Calculated properties

At the PBEsol level, the (001) surface of TiNbN2 [I41/amd] (4.3 Å film) shows a density of states N(E) averaged over approximately E_F ± 0.2 eV of 0.633 states/eV per atom.
At the PBE level, Ca2AgGa (0 1 0) [Amm2] (8.2 Å film) shows a density of states N(E) averaged over approximately E_F ± 0.2 eV of 0.828 states/eV per atom.
At the PBE+D3(BJ) level, a (001) film of copper (about 7 Å thick, with Al for the outermost Cu) shows a density of states N(E) averaged over approximately E_F ± 0.2 eV of 0.478 states/eV per atom.
According to PBE, HfTaC2 [R-3m] has a density of states N(E) averaged over approximately E_F ± 0.2 eV of 0.281 states/eV per atom and a mean carrier speed at the Fermi energy of 7.423 10⁵ m/s.
At the PBEsol level, TaSiC2 (10-10) [P6_3mc] (11.1 Å film) shows a density of states N(E) averaged over approximately E_F ± 0.2 eV of 0.223 states/eV per atom.
At the PBE level, ReFe3 [P6_3/mmc] shows a density of states N(E) averaged over approximately E_F ± 0.2 eV of 1.032 states/eV per atom.
At the r2SCAN level, the (10-10) surface of WCu5 [P6322] (11.7 Å film) shows a density of states N(E) averaged over approximately E_F ± 0.2 eV of 0.770 states/eV per atom.
According to PBEsol, a (100) film of RuCo2 (about 9 Å thick ({10-12} on the underlying hexagonal axes), with Al for the outermost Co) has a density of states N(E) averaged over approximately E_F ± 0.2 eV of 1.241 states/eV per atom, an electron spin polarization in an energy window around E_F of -5.42 % and a largest local magnetic moment (spin contribution) of 1.291 μB.
At the PBEsol level, Ti4AgCu (1 1 0) [P4/mmm] (8.2 Å film) shows a density of states N(E) averaged over approximately E_F ± 0.2 eV of 1.446 states/eV per atom.
According to PBE, NbCo3 [P63/mmc] has a density of states N(E) averaged over approximately E_F ± 0.2 eV of 1.007 states/eV per atom.
According to PBE, hcp elemental ruthenium (11-20) (6.8 Å film) has a density of states N(E) averaged over approximately E_F ± 0.2 eV of 1.478 states/eV per atom.
According to PBE, the (10-10) surface of TiMoN2 [P-3m1] (4.9 Å film) has a density of states N(E) averaged over approximately E_F ± 0.2 eV of 0.561 states/eV per atom.